DFT results

According to harmonic transition-state theory on r²SCAN+rVV10//rev-vdW-DF2, the reaction Mo(CO)2(NO)* → Mo(CO)(NO)* + CO* on Mo(321) (remark: the same calculation in rev-vdW-DF2 missed its lab check on barriers; the saddle has no imaginary mode on a rigid slab) has a log10 kf(200 °C) in s⁻¹ of 7.0, a log10 kf(300 °C) in s⁻¹ of 8.1, a log10 kf(400 °C) in s⁻¹ of 8.8 and a log10 of the reverse rate constant in s⁻¹ at 300 °C, per site at unit coverages of 7.6.

According to harmonic transition-state theory on rev-vdW-DF2, the surface reaction CHCH(O)CHC_ads → CCHCH(C)O_ads + H_ads on single-crystal Ru(0001) (remark: this method missed its lab check on barriers) has a log10 kf(200 °C) in s⁻¹ of 10.5, a log10 kf(300 °C) in s⁻¹ of 11.0, a log10 kf(400 °C) in s⁻¹ of 11.4 and a log10 of the reverse rate constant in s⁻¹ at 300 °C, per site at unit coverages of 7.9.

At the harmonic transition-state theory on rev-vdW-DF2 level, the reaction MoF* → Mo* + F* on Mo/Si-terminated tetragonal MoSi2(110) (remark: this method missed its lab check on barriers) shows a log10 kf(200 °C) in s⁻¹ of 2.1, a log10 kf(300 °C) in s⁻¹ of 3.9, a log10 kf(400 °C) in s⁻¹ of 5.2 and a log10 of the reverse rate constant in s⁻¹ at 300 °C, per site at unit coverages of 11.2.

According to harmonic transition-state theory on RPBE//rev-vdW-DF2, the reaction Mo((CH3)3CNH)(NH)* → Mo((CH3)3CNH2)N* on Mo/N-terminated β-Mo2N(001) has a log10 kf(200 °C) in s⁻¹ of -3.3, a log10 kf(300 °C) in s⁻¹ of -0.3, a log10 kf(400 °C) in s⁻¹ of 1.9 and a log10 of the reverse rate constant in s⁻¹ at 300 °C of 2.6.